Within r²SCAN+U, Eu2UF8 (space group I4/mmm) is found to have an imaginary part of the dielectric constant due to interband transitions at 0.5 eV of 0.48, an imaginary part of the dielectric constant due to interband transitions at 0.75 eV of 0.03, an imaginary part of the dielectric constant due to interband transitions at 1 eV of 0.00, an imaginary part of the dielectric constant due to interband transitions at 1.25 eV of 0.00, an imaginary part of the dielectric constant due to interband transitions at 1.5 eV of 0.00 and an imaginary part of the dielectric constant due to interband transitions at 2 eV of 0.04.

Within DFT-r2SCAN, CaRuIr2Ga4 (space group R-3m) is found to have an imaginary part of the dielectric constant due to interband transitions at 0.5 eV of 13, an imaginary part of the dielectric constant due to interband transitions at 0.75 eV of 18, an imaginary part of the dielectric constant due to interband transitions at 1 eV of 32, an imaginary part of the dielectric constant due to interband transitions at 1.25 eV of 19, an imaginary part of the dielectric constant due to interband transitions at 1.5 eV of 22 and an imaginary part of the dielectric constant due to interband transitions at 2 eV of 19.

Ca2Mg2Al15 (space group R-3m) was studied in DFT-r2SCAN, where its imaginary part of the dielectric constant due to interband transitions at 3 eV equals 10 and its imaginary part of the dielectric constant due to interband transitions at 5 eV equals 2.7.

Within DFT-r2SCAN, CaCu2Zn10 (space group Fmmm) is found to have an imaginary part of the dielectric constant due to interband transitions at 3 eV of 12 and an imaginary part of the dielectric constant due to interband transitions at 5 eV of 4.6.

KZn2Ge2 (space group I4/mmm) was studied in DFT-r2SCAN, where its imaginary part of the dielectric constant due to interband transitions at 3 eV equals 21 and its imaginary part of the dielectric constant due to interband transitions at 5 eV equals 8.5.

Ag2ZnGa3 (space group C2/m) was studied in DFT-r2SCAN, where its imaginary part of the dielectric constant due to interband transitions at 3 eV equals 9.1 and its imaginary part of the dielectric constant due to interband transitions at 5 eV equals 3.2.

Within DFT-r2SCAN, LuMn6Ge6 (space group P6/mmm) is found to have an imaginary part of the dielectric constant due to interband transitions at 3 eV of 17 and an imaginary part of the dielectric constant due to interband transitions at 5 eV of 13.

Cu8ZnIn3 (space group R3m) was studied in DFT-r2SCAN, where its imaginary part of the dielectric constant due to interband transitions at 3 eV equals 9.5 and its imaginary part of the dielectric constant due to interband transitions at 5 eV equals 6.0.

Within DFT-r2SCAN, LaScAl2 (space group P4/mmm) is found to have an imaginary part of the dielectric constant due to interband transitions at 3 eV of 13 and an imaginary part of the dielectric constant due to interband transitions at 5 eV of 5.2.

Cu3Ag5 (space group P4mm) was studied in DFT-r2SCAN, where its imaginary part of the dielectric constant due to interband transitions at 3 eV equals 4.7 and its imaginary part of the dielectric constant due to interband transitions at 5 eV equals 4.1.

Sc2RuAu (space group Fm-3m) was studied in DFT-r2SCAN, where its imaginary part of the dielectric constant due to interband transitions at 3 eV equals 11 and its imaginary part of the dielectric constant due to interband transitions at 5 eV equals 8.7.

Within DFT-r2SCAN, YMnGe (space group P4/nmm) is found to have an imaginary part of the dielectric constant due to interband transitions at 3 eV of 12 and an imaginary part of the dielectric constant due to interband transitions at 5 eV of 9.4.